Relaxed structures from a DFT study of CO adsorbed on bare Au(111)

They can include metastable forms and reference structures, such as a clean host or a free molecule. Learned potentials proposed many of the starting structures, and made any amorphous part.

A slab (Au64CO), relaxed in r2SCAN+rVV10 with the first 32 atoms held:
66
Lattice="11.5975 0 0 -5.7987 10.0437 0 0 0 24" pbc="T T F"
Au 0 1.674 5
Au 2.899 1.674 5
Au 5.799 1.674 5
Au 8.698 1.674 5
Au -1.45 4.185 5
Au 1.45 4.185 5
Au 4.349 4.185 5
Au 7.248 4.185 5
Au -2.899 6.696 5
Au 0 6.696 5
Au 2.899 6.696 5
Au 5.799 6.696 5
Au -4.349 9.207 5
Au -1.45 9.207 5
Au 1.45 9.207 5
Au 4.349 9.207 5
Au 1.45 0.837 7.367
Au 4.349 0.837 7.367
Au 7.248 0.837 7.367
Au 10.148 0.837 7.367
Au 0 3.348 7.367
Au 2.899 3.348 7.367
Au 5.799 3.348 7.367
Au 8.698 3.348 7.367
Au -1.45 5.859 7.367
Au 1.45 5.859 7.367
Au 4.349 5.859 7.367
Au 7.248 5.859 7.367
Au -2.899 8.37 7.367
Au 0 8.37 7.367
Au 2.899 8.37 7.367
Au 5.799 8.37 7.367
Au 2.864 0.007 9.739
Au 8.638 0.039 9.709
Au 11.54 0.033 9.69
Au 1.399 2.532 9.711
Au 4.302 2.542 9.716
Au 7.198 2.54 9.707
Au 10.085 2.544 9.709
Au -0.053 5.04 9.705
Au 2.853 5.049 9.716
Au 5.749 5.047 9.716
Au -1.491 7.557 9.733
Au 1.408 7.57 9.705
Au 4.306 7.566 9.711
Au 7.225 7.56 9.739
Au 5.722 0.019 9.752
Au 8.643 5.079 9.752
Au 0.025 6.681 12.046
Au -0.095 1.736 12.101
Au 2.822 1.724 12.09
Au 5.742 1.741 12.105
Au 8.621 1.718 12.112
Au -1.505 4.203 12.103
Au 1.404 4.199 12.106
Au 4.28 4.225 12.112
Au 7.162 4.201 12.105
Au 2.865 6.729 12.106
Au 5.717 6.738 12.09
Au 1.407 9.246 12.103
Au -4.516 9.303 12.061
Au 4.248 9.258 12.101
Au -2.998 6.645 12.199
Au -1.455 9.318 12.199
C -2.286 8.016 13.673
O -2.323 8.037 14.826

A slab (Au64CO), relaxed in r2SCAN+rVV10 with the first 32 atoms held:
66
Lattice="11.5975 0 0 -5.7987 10.0437 0 0 0 24" pbc="T T F"
Au 0 1.674 5
Au 2.899 1.674 5
Au 5.799 1.674 5
Au 8.698 1.674 5
Au -1.45 4.185 5
Au 1.45 4.185 5
Au 4.349 4.185 5
Au 7.248 4.185 5
Au -2.899 6.696 5
Au 0 6.696 5
Au 2.899 6.696 5
Au 5.799 6.696 5
Au -4.349 9.207 5
Au -1.45 9.207 5
Au 1.45 9.207 5
Au 4.349 9.207 5
Au 1.45 0.837 7.367
Au 4.349 0.837 7.367
Au 7.248 0.837 7.367
Au 10.148 0.837 7.367
Au 0 3.348 7.367
Au 2.899 3.348 7.367
Au 5.799 3.348 7.367
Au 8.698 3.348 7.367
Au -1.45 5.859 7.367
Au 1.45 5.859 7.367
Au 4.349 5.859 7.367
Au 7.248 5.859 7.367
Au -2.899 8.37 7.367
Au 0 8.37 7.367
Au 2.899 8.37 7.367
Au 5.799 8.37 7.367
Au 2.844 0.036 9.701
Au 11.543 0.037 9.702
Au 1.392 2.544 9.714
Au 4.289 2.54 9.7
Au 7.194 2.545 9.71
Au 10.097 2.542 9.703
Au -0.053 5.051 9.703
Au 2.839 5.051 9.702
Au 5.741 5.053 9.715
Au 8.643 5.053 9.717
Au -1.507 7.562 9.71
Au 4.292 7.565 9.71
Au 7.192 7.566 9.715
Au 5.762 0.021 9.764
Au 8.621 0.025 9.76
Au 1.389 7.589 9.762
Au -0.076 1.726 12.102
Au 2.809 1.725 12.097
Au 5.694 1.78 12.077
Au 8.637 1.775 12.078
Au -1.533 4.231 12.106
Au 1.365 4.223 12.102
Au 4.261 4.231 12.106
Au 7.163 4.249 12.107
Au -2.999 6.736 12.107
Au -0.12 6.695 12.079
Au 2.848 6.695 12.076
Au 5.724 6.738 12.106
Au -1.595 9.243 12.077
Au -4.434 9.258 12.106
Au 4.323 9.25 12.075
Au 1.356 9.257 12.177
C 1.39 9.247 14.182
O 1.407 9.238 15.314

A slab (Au64CO), relaxed in r2SCAN+rVV10 with the first 32 atoms held:
66
Lattice="11.5975 0 0 -5.7987 10.0437 0 0 0 24" pbc="T T F"
Au 0 1.674 5
Au 2.899 1.674 5
Au 5.799 1.674 5
Au 8.698 1.674 5
Au -1.45 4.185 5
Au 1.45 4.185 5
Au 4.349 4.185 5
Au 7.248 4.185 5
Au -2.899 6.696 5
Au 0 6.696 5
Au 2.899 6.696 5
Au 5.799 6.696 5
Au -4.349 9.207 5
Au -1.45 9.207 5
Au 1.45 9.207 5
Au 4.349 9.207 5
Au 1.45 0.837 7.367
Au 4.349 0.837 7.367
Au 7.248 0.837 7.367
Au 10.148 0.837 7.367
Au 0 3.348 7.367
Au 2.899 3.348 7.367
Au 5.799 3.348 7.367
Au 8.698 3.348 7.367
Au -1.45 5.859 7.367
Au 1.45 5.859 7.367
Au 4.349 5.859 7.367
Au 7.248 5.859 7.367
Au -2.899 8.37 7.367
Au 0 8.37 7.367
Au 2.899 8.37 7.367
Au 5.799 8.37 7.367
Au 8.643 0.037 9.701
Au 11.542 0.036 9.7
Au 1.39 2.54 9.701
Au 4.295 2.545 9.71
Au 7.197 2.541 9.704
Au 10.09 2.543 9.714
Au -0.06 5.05 9.701
Au 8.645 5.05 9.703
Au 2.842 5.053 9.715
Au 5.743 5.053 9.717
Au 1.392 7.565 9.71
Au 4.293 7.566 9.715
Au 7.191 7.562 9.71
Au 2.862 0.021 9.764
Au 5.719 0.023 9.762
Au -1.51 7.587 9.761
Au -0.09 1.725 12.097
Au 8.622 1.726 12.102
Au 2.794 1.778 12.076
Au 5.738 1.775 12.079
Au -1.534 4.222 12.102
Au 1.362 4.231 12.106
Au 4.263 4.248 12.107
Au 7.165 4.231 12.106
Au -3.02 6.695 12.078
Au -0.051 6.694 12.075
Au 2.825 6.737 12.106
Au 5.698 6.736 12.107
Au -4.494 9.243 12.076
Au 1.424 9.25 12.075
Au 4.264 9.258 12.105
Au -1.541 9.257 12.177
C -1.52 9.23 14.182
O -1.514 9.212 15.313

A slab (Au64CO), relaxed in rev-vdW-DF2 with the first 32 atoms held:
66
Lattice="11.688 0 0 -5.844 10.1221 0 0 0 24.1872" pbc="T T F"
Au 0 1.687 5.039
Au 2.922 1.687 5.039
Au 5.844 1.687 5.039
Au 8.766 1.687 5.039
Au -1.461 4.218 5.039
Au 1.461 4.218 5.039
Au 4.383 4.218 5.039
Au 7.305 4.218 5.039
Au -2.922 6.748 5.039
Au 0 6.748 5.039
Au 2.922 6.748 5.039
Au 5.844 6.748 5.039
Au -4.383 9.279 5.039
Au -1.461 9.279 5.039
Au 1.461 9.279 5.039
Au 4.383 9.279 5.039
Au 1.461 0.844 7.424
Au 4.383 0.844 7.424
Au 7.304 0.844 7.424
Au 10.227 0.844 7.424
Au 0 3.374 7.424
Au 2.922 3.374 7.424
Au 5.844 3.374 7.424
Au 8.766 3.374 7.424
Au -1.461 5.905 7.424
Au 1.461 5.905 7.424
Au 4.383 5.905 7.424
Au 7.304 5.905 7.424
Au -2.922 8.435 7.424
Au 0 8.435 7.424
Au 2.922 8.435 7.424
Au 5.844 8.435 7.424
Au 2.886 0.022 9.84
Au 5.766 0.025 9.836
Au 8.711 0.038 9.777
Au 11.633 0.038 9.776
Au 1.401 2.561 9.776
Au 4.329 2.566 9.785
Au 7.255 2.562 9.779
Au 10.17 2.564 9.789
Au -0.06 5.091 9.777
Au 2.865 5.093 9.79
Au 5.789 5.093 9.792
Au 8.714 5.091 9.779
Au -1.521 7.65 9.838
Au 1.405 7.625 9.785
Au 4.327 7.625 9.79
Au 7.248 7.622 9.785
Au -0.088 1.739 12.19
Au 8.692 1.74 12.194
Au 2.819 1.794 12.167
Au 5.785 1.79 12.169
Au -1.543 4.257 12.194
Au 1.375 4.266 12.197
Au 4.3 4.283 12.199
Au 7.225 4.266 12.197
Au -3.038 6.751 12.171
Au -0.051 6.75 12.168
Au 2.849 6.791 12.198
Au 5.747 6.789 12.199
Au -4.525 9.316 12.168
Au 1.436 9.322 12.166
Au 4.3 9.331 12.197
Au -1.55 9.33 12.279
C -1.523 9.35 14.297
O -1.511 9.37 15.436

A slab (Au64CO), relaxed in vdW-DF2 with the first 32 atoms held:
66
Lattice="12.3119 0 0 -6.1559 10.6624 0 0 0 25.4784" pbc="T T F"
Au 0 1.777 5.308
Au 3.078 1.777 5.308
Au 6.156 1.777 5.308
Au 9.234 1.777 5.308
Au -1.539 4.443 5.308
Au 1.539 4.443 5.308
Au 4.617 4.443 5.308
Au 7.694 4.443 5.308
Au -3.078 7.109 5.308
Au 0 7.109 5.308
Au 3.078 7.109 5.308
Au 6.156 7.109 5.308
Au -4.617 9.774 5.308
Au -1.539 9.774 5.308
Au 1.539 9.774 5.308
Au 4.617 9.774 5.308
Au 1.539 0.889 7.821
Au 4.617 0.889 7.821
Au 7.694 0.889 7.821
Au 10.773 0.889 7.821
Au 0 3.554 7.821
Au 3.078 3.554 7.821
Au 6.156 3.554 7.821
Au 9.234 3.554 7.821
Au -1.539 6.22 7.821
Au 1.539 6.22 7.821
Au 4.617 6.22 7.821
Au 7.694 6.22 7.821
Au -3.078 8.886 7.821
Au 0 8.886 7.821
Au 3.078 8.886 7.821
Au 6.156 8.886 7.821
Au 9.175 0.051 10.28
Au 12.239 0.051 10.282
Au 1.459 2.704 10.282
Au 4.545 2.714 10.293
Au 7.643 2.705 10.287
Au 10.706 2.705 10.324
Au -0.074 5.358 10.28
Au 3.001 5.379 10.312
Au 6.085 5.372 10.31
Au 9.174 5.358 10.287
Au 1.453 8.047 10.299
Au 4.537 8.04 10.312
Au 7.618 8.036 10.294
Au 3.037 0.024 10.423
Au 6.058 0.033 10.4
Au -1.616 8.066 10.4
Au 6.095 1.935 12.798
Au -3.242 7.085 12.799
Au -0.075 7.112 12.796
Au 1.5 9.838 12.796
Au -0.148 1.863 12.894
Au 9.134 1.855 12.885
Au 2.88 2.069 12.855
Au -1.656 4.492 12.885
Au 7.579 4.511 12.877
Au 1.398 4.56 12.918
Au 4.508 4.565 12.883
Au 5.997 7.143 12.883
Au 2.957 7.179 12.894
Au -4.967 9.801 12.855
Au 4.446 9.838 12.918
Au -1.99 10.036 12.961
C -1.49 9.754 14.978
O -1.334 9.67 16.103

A slab (Au64CO), relaxed in RPBE with the first 32 atoms held:
66
Lattice="11.8724 0 0 -5.9362 10.2818 0 0 0 24.5688" pbc="T T F"
Au 0 1.714 5.119
Au 2.968 1.714 5.119
Au 5.936 1.714 5.119
Au 8.904 1.714 5.119
Au -1.484 4.284 5.119
Au 1.484 4.284 5.119
Au 4.452 4.284 5.119
Au 7.42 4.284 5.119
Au -2.968 6.855 5.119
Au 0 6.855 5.119
Au 2.968 6.855 5.119
Au 5.936 6.855 5.119
Au -4.452 9.425 5.119
Au -1.484 9.425 5.119
Au 1.484 9.425 5.119
Au 4.452 9.425 5.119
Au 1.484 0.857 7.542
Au 4.452 0.857 7.542
Au 7.42 0.857 7.542
Au 10.389 0.857 7.542
Au 0 3.427 7.542
Au 2.968 3.427 7.542
Au 5.936 3.427 7.542
Au 8.904 3.427 7.542
Au -1.484 5.998 7.542
Au 1.484 5.998 7.542
Au 4.452 5.998 7.542
Au 7.42 5.998 7.542
Au -2.968 8.568 7.542
Au 0 8.568 7.542
Au 2.968 8.568 7.542
Au 5.936 8.568 7.542
Au 8.846 0.041 9.923
Au 11.815 0.04 9.922
Au 1.42 2.601 9.922
Au 4.396 2.607 9.932
Au 7.368 2.602 9.925
Au 10.328 2.606 9.938
Au -0.064 5.171 9.923
Au 2.908 5.175 9.939
Au 5.879 5.174 9.941
Au 8.851 5.171 9.925
Au 1.424 7.747 9.933
Au 4.393 7.747 9.939
Au 7.361 7.743 9.932
Au 2.935 0.019 10.01
Au 5.846 0.023 10.005
Au -1.548 7.778 10.004
Au 2.856 1.837 12.349
Au -0.047 6.848 12.348
Au -4.614 9.461 12.35
Au 1.467 9.47 12.349
Au -0.095 1.769 12.38
Au 5.878 1.831 12.352
Au 8.828 1.77 12.384
Au -1.571 4.323 12.384
Au 1.393 4.334 12.389
Au 7.336 4.334 12.387
Au 4.364 4.356 12.389
Au -3.098 6.848 12.352
Au 2.894 6.898 12.388
Au 5.83 6.896 12.389
Au 4.364 9.48 12.389
Au -1.58 9.481 12.509
C -1.562 9.465 14.536
O -1.558 9.456 15.682
